crystal & symmetry & system & method & remark & result \\
\hline
Sc$_{3}$VRu$_{4}$ & P4/mmm, No. 123 & - & GGA-PBEsol & - & elastic constant C33 301.7 GPa; elastic constant C44 63.32 GPa; Poisson's ratio (Hill average) 0.308; longitudinal speed of sound in a polycrystal 5.936 km/s; transverse speed of sound in a polycrystal 3.125 km/s; elastic Debye temperature 420.5 K \\
MnFeAs4 & P2/m & - & r²SCAN & doubtful: it relaxed to a cell whose proportions differ from the given one's by over 8% & density of states within about 0.4 eV of the Fermi level 0.289 states/eV per atom; spin polarisation near the Fermi level -7.69 %; largest spin moment on one atom 3.126 μB \\
Sc$_{2}$InAlN$_{4}$ & P2/m, No. 10 & - & r²SCAN & doubtful: two programs disagree under PBEsol & hole mass (harmonic mean over directions) 0.486 m_e \\
TiNiCu & I4mm, No. 107 & - & EAM (force field) & doubtful: it relaxed to a cell whose proportions differ from the given one's by over 8% & volume 13.5 Å³ per atom \\
Mg$_{4}$GeS$_{2}$O$_{3}$ & Cm, No. 8 & - & r²SCAN & - & mean distance from the O site to its 6 nearest neighbours 2.331 Å \\
Hf$_{3}$ScTi$_{4}$As$_{4}$ & I4mm, No. 107 & - & HSE & - & volume 17.2 Å³ per atom \\
SrCa$_{2}$SSe$_{2}$ & Immm, No. 71 & ε$_{biax}$ = -1.2% in the (001) plane & PET-MAD-S 1.6 (machine-learned potential) & - & energy relative to the unstrained cell 2.482 meV/atom; mean in-plane stress, positive in tension -1.287 GPa \\
CoPt$_{2}$Ni & P2/m, No. 10 & ε$_{biax}$ = +2.4% in the (001) plane & SevenNet-l3i5 (machine-learned potential) & - & lowest optical phonon at the zone centre (negative if imaginary) 51.15 cm⁻¹ \\
Rb$_{2}$PdCuF$_{6}$ & Fm-3m, No. 225 & - & SevenNet-l3i5 (machine-learned potential) & - & formation energy -2.02 eV per atom \\
Cu5Si & P-62m & -3% uniaxial strain along [11-20], other dimensions held & HISS & - & density of states within about 0.2 eV of the Fermi level 0.210 states/eV per atom; energy relative to the unstrained cell 5.960 meV/atom; uniaxial stress, positive in tension -5.402 GPa \\
ZrVW & Imma, No. 74 & - & r²SCAN & - & density 10.34 g/cm³; mean distance to the nearest neighbour 2.790 Å; lattice constant a 5.273 Å; lattice constant b 5.327 Å; lattice constant c 7.455 Å; mean distance from the W site to its 12 nearest neighbours 2.874 Å \\
Sn$_{2}$Ge$_{2}$Te$_{5}$Se$_{3}$ & P1, No. 1 & - & HISS & doubtful: it relaxed to a cell whose proportions differ from the given one's by over 8% & calculated band gap 1.08 eV \\